Simulation summary

r²SCAN run on lanthanum iridium arsenide (LaIrAs2) [R-3m], (11-20) face, thickness t = 6.1 Å finished: work function = 3.62 eV
GGA-PBEsol run on (010)-oriented ordered Hg0.4Zn0.6Se0.6Te0.4 surface [Cm], thickness t = 8.5 Å finished: ionization energy = 5.32 eV